Calculated properties

When tetragonal YRh2B2C (I4/mmm, No. 139) (20 GPa) is calculated with HSE12 (remark: without LO-TO splitting), the top optical phonon is 1423 cm-1.
We ran LDA on cubic Rh2VAl (Fm-3m, No. 225) and found that its net moment is 0.30 μB/atom.
We ran GGA-PBEsol on monoclinic Zr2TiPd2Ni2As4 (Pm, No. 6) (+1.5% equibiaxial strain in (001)) and found that its energy relative to the unstrained cell is 5.240 meV/atom and its mean in-plane stress, positive in tension is 3.449 GPa.
We ran DD-PBE0 on tetragonal K2NaHfOF5 (I4mm, No. 107) and found that its calculated smallest direct gap is 9.132 eV.
When marcasite-type RuN2 is calculated with LDA, the calculated band gap is 0.00 eV.
We ran HSE06+D3(BJ) on α-tetrathiafulvalene (C6H4S4) (P2_1/c, No. 14) (1 GPa) and found that its calculated smallest direct gap is 2.039 eV and its hole mass (harmonic mean over directions) is 1.783 m_e.
We ran MACE-MPA-0 (machine-learned potential) on rhombohedral Zn3In2Se6 (R3, No. 146) and found that its bulk modulus is 39 GPa.
When rhombohedral ordered Mg0.8Zn0.2Te (R-3m, No. 166) is calculated with r²SCAN, the median energy of the optical transitions is 4.541 eV.